rev-vdW-DF2 run on sublimation 1/2 Al2(dmae)2Cl4(s) → AlC4Cl2H10NO(g), molecular crystal, P21/c symmetry, primitive-cell Z = 2, hypothetical structure with the Ga analogue as template (remark: this method missed its lab check on differences between like compounds) finished: zero-point contribution to ΔH_sub = -5.5 kJ mol⁻¹